{"formula": "EtI adsorbed on bare Cu(111)", "case": "coverage 1.14 per nm², intact", "xc": "vdW-DF2", "shortest bond from adsorbate I to surface Cu [Å]": 3.10}